3R-AgInO<sub>2</sub>, Cr<sub>Ag</sub> defect, 14.3% Cr by DFT (PBEsol) (remark: doubtful: the moment doesn't fit the electron count, so bands are partly filled on this k-mesh) → net spin magnetization integrated over the cell 4.793 μB, largest on-site spin moment 3.256 μB
LaSc2BiO6 (space group Pmm2), neutral F interstitial, 30-atom cell by DFT (PBEsol) → net spin magnetization integrated over the cell 1 μB, largest on-site spin moment 0.141 μB
monoclinic LaLuNb<sub>2</sub>O<sub>8</sub> (space group P2, No. 3), neutral Li<sub>i</sub> defect, 24-atom cell by MS1 → net spin magnetization integrated over the cell 1.001 μB, largest on-site spin moment 0.310 μB
orthorhombic Mg<sub>3</sub>HgS<sub>4</sub> (space group Pmn2<sub>1</sub>, No. 31), Bi<sub>Mg</sub> defect (site 2 of 2), 1 in 12 by DFT (PBEsol) → net spin magnetization integrated over the cell 1 μB, largest on-site spin moment 0.266 μB
tetragonal MgAg<sub>2</sub>SiS<sub>4</sub> (space group I-42m, No. 121), neutral v<sub>Mg</sub> defect, 32-atom cell by DFT-LDA → net spin magnetization integrated over the cell 0.000 μB, largest on-site spin moment 0.000 μB
B2 RhAl (space group Pm-3m, No. 221), Ru<sub>Al</sub> defect, 6.25% Ru by DFT (PBEsol) (remark: doubtful) → net spin magnetization integrated over the cell 1.913 μB, largest on-site spin moment 1.060 μB
tetragonal BaAl<sub>2</sub>S<sub>4</sub> (space group P4/nbm, No. 125), neutral v<sub>Al</sub> defect (site 1 of 2), 28-atom cell by r2SCAN meta-GGA → net spin magnetization integrated over the cell 1 μB, largest on-site spin moment 0.308 μB
rhombohedral Ti<sub>4</sub>SnTe<sub>8</sub> (space group R-3m, No. 166), neutral v<sub>Ti</sub> defect (site 2 of 2), 26-atom cell by DFT-LDA (remark: doubtful) → net spin magnetization integrated over the cell 0.015 μB, largest on-site spin moment 0.012 μB
chalcopyrite MgSiP<sub>2</sub> (space group I-42d, No. 122), Nb<sub>Mg</sub> defect, 1 in 10 by DFT (PBEsol) → net spin magnetization integrated over the cell 1.071 μB, largest on-site spin moment 0.578 μB
tetragonal Zn<sub>2</sub>PBr (space group I-42d, No. 122), neutral v<sub>Br</sub> defect, 32-atom cell by r2SCAN meta-GGA (remark: doubtful) → net spin magnetization integrated over the cell 0.111 μB, largest on-site spin moment 0.003 μB
layered perovskite Sr<sub>2</sub>TiO<sub>4</sub>, As<sub>O</sub> defect (next to 1 Ti), 1 in 20 by r2SCAN meta-GGA → net spin magnetization integrated over the cell 1 μB, largest on-site spin moment 0.450 μB
monoclinic Ga<sub>5</sub>Al<sub>3</sub>P<sub>5</sub>As<sub>3</sub> (space group Pm, No. 6), neutral Ga<sub>As</sub> defect (site 1 of 3), 32-atom cell by r2SCAN+D3(BJ)-ATM (remark: doubtful: the moment doesn't fit the electron count, so bands are partly filled on this k-mesh) → net spin magnetization integrated over the cell 0.505 μB, largest on-site spin moment 0.067 μB
zinc blende HgS, Pb<sub>Hg</sub> defect, 3.7% Pb by r2SCAN meta-GGA (remark: doubtful) → net spin magnetization integrated over the cell 0.250 μB, largest on-site spin moment 0.045 μB
cubic Cs<sub>2</sub>InCrBr<sub>6</sub> (space group Fm-3m, No. 225), neutral O<sub>i</sub> defect, 30-atom cell by DFT (PBEsol) (remark: not the ground state) → net spin magnetization integrated over the cell 11 μB
MoBr4 (space group C2/m), neutral Br vacancy (site 1 of 3), 30-atom cell by DFT-LDA (remark: doubtful: the moment doesn't fit the electron count, so bands are partly filled on this k-mesh) → net spin magnetization integrated over the cell 5.524 μB, largest on-site spin moment 1.643 μB
fergusonite LuNbO<sub>4</sub> (space group C2/c, No. 15), Cd<sub>Lu</sub> defect, 1 in 4 by r2SCAN meta-GGA → net spin magnetization integrated over the cell 0.993 μB, largest on-site spin moment 0.077 μB
rhombohedral AcFePb<sub>2</sub>O<sub>6</sub> (space group R3, No. 146), Ga<sub>Pb</sub> defect (site 2 of 2), 1 in 6 by PBEsol+SOC (remark: doubtful: the moment doesn't fit the electron count, so bands are partly filled on this k-mesh) → net spin magnetization integrated over the cell 14.11 μB, largest on-site spin moment 3.918 μB, maximum absolute site-resolved orbital moment m<sub>orb</sub> 0.023 μB
Li6S2Se (space group C2/m), As substituting for S, 1 in 8 by WC → net spin magnetization integrated over the cell 1 μB, largest on-site spin moment 0.438 μB
trigonal InAl<sub>5</sub>As<sub>3</sub>Sb<sub>3</sub> (space group P3m1, No. 156), neutral Al<sub>Sb</sub> defect (site 1 of 3), 36-atom cell by DFT (PBEsol) (remark: doubtful: the moment doesn't fit the electron count, so bands are partly filled on this k-mesh) → net spin magnetization integrated over the cell 0.667 μB, largest on-site spin moment 0.049 μB
orthorhombic BeSiN2 (space group Pna21), neutral N vacancy (site 2 of 2), 32-atom cell by mBJ → net spin magnetization integrated over the cell 1 μB, largest on-site spin moment 0.196 μB
rhombohedral Ga<sub>4</sub>Al<sub>2</sub>N<sub>3</sub>P<sub>3</sub> (space group R3, No. 146), neutral v<sub>Ga</sub> defect (next to 3 N and 1 P), 24-atom cell by vdW-DF → net spin magnetization integrated over the cell 1 μB, largest on-site spin moment 0.255 μB
cubic SrTiO3 (space group Pm-3m), Zr substituting for Sr, 1 in 8 by r2SCAN meta-GGA (remark: doubtful: the moment doesn't fit the electron count, so bands are partly filled on this k-mesh) → net spin magnetization integrated over the cell 0.667 μB, largest on-site spin moment 0.390 μB
EuHBr (space group P4/nmm), Se substituting for Br, 1 in 8 by r2SCAN meta-GGA → net spin magnetization integrated over the cell 55 μB, largest on-site spin moment 6.771 μB
B2 PdAl (space group Pm-3m), Co substituting for Al, 1 in 16 by HSE06 hybrid DFT (remark: doubtful) → net spin magnetization integrated over the cell 2.046 μB
rutile GeO2 (space group P42/mnm), Co substituting for Ge, 1 in 16 by DFT (PBEsol) → net spin magnetization integrated over the cell 1 μB, largest on-site spin moment 0.679 μB
SnI2O6F2 (space group P21), neutral F vacancy (site 2 of 2), 44-atom cell by vdW-DF-cx → net spin magnetization integrated over the cell 1 μB, largest on-site spin moment 0.413 μB
C40 CrSi2 (space group P6222), Sc substituting for Cr, 1 in 9 by r2SCAN meta-GGA → net spin magnetization integrated over the cell 1.031 μB, largest on-site spin moment 0.284 μB
rhombohedral KBr<sub>3</sub> (space group R-3m, No. 166), Se<sub>Br</sub> defect (2-fold site), 1 in 24 by DFT (PBEsol) → net spin magnetization integrated over the cell 1 μB, largest on-site spin moment 0.539 μB
orthorhombic LaNiO<sub>3</sub> (space group Imma, No. 74), neutral v<sub>O</sub> defect (5-fold site), 40-atom cell by HISS → net spin magnetization integrated over the cell 8 μB, largest on-site spin moment 1.568 μB
InGa3P2As2 (space group Amm2), Sn substituting for As, 1 in 8 by PBEsol+D3 (remark: doubtful) → net spin magnetization integrated over the cell 0.000 μB, largest on-site spin moment 0.000 μB
scheelite HfGeO<sub>4</sub>, Ir<sub>Hf</sub> defect, 1 in 10 by r2SCAN+rVV10 → net spin magnetization integrated over the cell 1 μB, largest on-site spin moment 0.563 μB
triclinic Ba<sub>6</sub>Ni<sub>2</sub>SiO<sub>7</sub> (space group P1, No. 1), far pair by BEEF-vdW → net spin magnetization integrated over the cell 5.999 μB, largest on-site spin moment 1.273 μB